Mo3B2 [P4/mbm]; r2SCAN+D3(BJ); electronic DOS in a window of about ±0.4 eV centered on the Fermi energy 0.479 states/eV per atom
orthorhombic Ti3VO8 [Cmmm], bismuth at the titanium position (Bi_Ti) (site 1 of 2), substitution level 1/6; DFT-PBEsol (remark: doubtful); electronic DOS in a window of about ±0.4 eV centered on the Fermi energy 0.180 states/eV per atom; electron spin polarization in an energy window around EF 44.69 %
cubic iron (Fe) [Fm-3m]; DFT-PBE (remark: doubtful); electronic DOS in a window of about ±0.4 eV centered on the Fermi energy 1.624 states/eV per atom
Ta3B4 [Immm], neutral B vacancy (3-fold site), 35-atom cell; DFT-r2SCAN; electronic DOS in a window of about ±0.4 eV centered on the Fermi energy 0.225 states/eV per atom
monoclinic W3ReS6Se2 [Cm], phosphorus at the selenium position (P_Se) (next to 2 Re and 1 W), P doping level: 16.7%; GFN1-xTB (tight binding) (remark: doubtful: it relaxed to a cell whose proportions differ from the given one's by over 8%); electronic DOS in a window of about ±0.4 eV centered on the Fermi energy 0.159 states/eV per atom
orthorhombic TaNbP2 [Pmm2], hafnium at the tantalum position (Hf_Ta) (site 3 of 4), Hf doping level: 25%; DFT-r2SCAN; electronic DOS in a window of about ±0.4 eV centered on the Fermi energy 0.307 states/eV per atom
tetragonal Co3Ni3Sb2 [P4mm], copper at the nickel position (Cu_Ni) (next to 4 Co, 4 Ni and 4 Sb), Cu doping level: 16.7%; DFT-PBEsol; electronic DOS in a window of about ±0.4 eV centered on the Fermi energy 0.853 states/eV per atom; total magnetization of the cell 2.127 μ_B; highest spin moment of any atom 0.642 μ_B
orthorhombic Nb2WMo2 [Fmm2]; DFT-PBE; electronic DOS in a window of about ±0.4 eV centered on the Fermi energy 0.645 states/eV per atom
Ir2PtCu2Al3 [Cmm2]; DFT-PBE; electronic DOS in a window of about ±0.4 eV centered on the Fermi energy 0.384 states/eV per atom
β-W-type Nb3In; DFT (LDA); electronic DOS in a window of about ±0.4 eV centered on the Fermi energy 1.295 states/eV per atom
rhombohedral Mo6SbS8 [R-3], neutral interstitial oxygen atom (O_i), 30-atom host supercell; DFT-r2SCAN; electronic DOS in a window of about ±0.4 eV centered on the Fermi energy 0.304 states/eV per atom
tetragonal CuZr2Sb3 [P-4m2]; DFT-PBE; electronic DOS in a window of about ±0.4 eV centered on the Fermi energy 0.551 states/eV per atom
MgZn2-type Cu2Cd; WC; electronic DOS in a window of about ±0.4 eV centered on the Fermi energy 0.358 states/eV per atom
HfTe2 [P-3m1], neutral Li interstitial, under +1.2% of biaxial strain in the (0001) plane, 27-atom cell; PBE+D3(BJ); electronic DOS in a window of about ±0.4 eV centered on the Fermi energy 0.288 states/eV per atom
cubic Nb3As [Pm-3n], germanium at the arsenic position (Ge_As), Ge doping level: 25%; rev-vdW-DF2; electronic DOS in a window of about ±0.4 eV centered on the Fermi energy 0.851 states/eV per atom
hexagonal Mn3Ge [P6_3/mmc], gallium at the germanium position (Ga_Ge), substitution level 1/6; DFT-PBE (remark: doubtful); electronic DOS in a window of about ±0.4 eV centered on the Fermi energy 1.109 states/eV per atom; electron spin polarization in an energy window around EF 24.40 %; total magnetization of the cell 28.68 μ_B; highest spin moment of any atom 1.624 μ_B